Computed values

F on O's site in a stack of amorphous HfO2 between TiN(001) electrodes (2.0 Å from the electrode's outer plane at interface 1, at a site bonded to 2 Hf + 1 Ti, 8.6×10¹³ per cm²) was studied in LAK (remark: one site in one model; only its sign was checked against measurements), where its electron barrier shift (positive for an increase in effective work function) equals -0.15 eV.
Within r2SCAN, oxygen vacancy in TiN(001)/m-ZrO2(010)/TiN(001) stack with 5.5 extra O atoms per nm² (in m-ZrO2, 4.2 Å from the outermost atomic plane of the electrode at interface 2, coordinated by 3 Zr, 9.2×10¹³ cm⁻²) (remark: one site in one model; only its sign was checked against measurements) is found to have an electron barrier shift (positive for an increase in effective work function) of -0.35 eV.